Compound, Space group, System, Functional, Remark, Result
Pt8Pd4NiSc(-112), #2, -, r²SCAN, -, electron work function 5.16 eV
Ti6VZn3Al18, R-3, -, r²SCAN, the magnetic order is undecided, maximum magnetic moment on an individual atom 1.15 μ_B; net magnetization 0.04 T; absolute value of the spin polarization at EF 21 %; magnetic energy difference ΔE = E_other − EFM (lowest-energy other order) 2.5 meV per magnetic atom
SnNi6W(001), #11, -, r²SCAN, -, DFT-r2SCAN adsorption energy of atomic hydrogen -0.76 eV; DFT-r2SCAN adsorption energy of atomic chlorine -1.26 eV; difference in adsorption energies (H minus Cl) at the r²SCAN level 0.50 eV
Li12Ge2S5, R-3m, (0001) surface, r²SCAN, -, surface energy per unit area 0.38 J m-2
YWN3, Iba2, -, r²SCAN, -, cell volume per atom 13.4 Å³ per atom
VZnMgBiO6, #40, -, HSEsol, -, cell volume per atom 12.9 Å³ per atom
NH4Be2BO3F2, #146, -, r2SCAN+rVV10, -, ρ_calc 2.06 g/cm^3; energy relative to competing phases -14 meV per atom; cohesion energy 5.03 eV atom⁻¹
FeGeSi30(101), #1, ISPIN = 1, r²SCAN, may be polar, surface energy per unit area 1.49 J m-2
Zr16Au17In15, I-43m, "neutral In vacancy, In-rich", r²SCAN, -, E_form 3.31 eV
Ti7Ga8PbO28, #1, -, HSE, -, calculated band gap Eg 3.36 eV
ZnLi2F4(102), #91, -, r²SCAN, -, surface energy per unit area 0.65 J m-2
AgCu3I4, R3m, -, r²SCAN, -, magnetization M 0.00 μB per atom
anatase-type ZrO2, #141, -, "r2SCAN, for its lowest face", -, E_surf 0.97 J m-2; surface ionization energy 7.44 eV
orthorhombic HfCaO3(001), #62, slab: large, the study of adsorption in HSE06+D4 (starting from r2SCAN's structures), -, HSE06-D4 adsorption energy of OH 1.00 eV
SnPbNb2Ta6B8, #44, -, r²SCAN, -, magnetization M 0.00 μB per atom
Zn6Ni7Ge2, #166, -, r²SCAN, the magnetic order is undecided, maximum magnetic moment on an individual atom 0.29 μ_B; net magnetization 0.06 T; absolute value of the spin polarization at EF 15 %; magnetic energy difference ΔE = E_other − EFM (lowest-energy other order) 0.0 meV per magnetic atom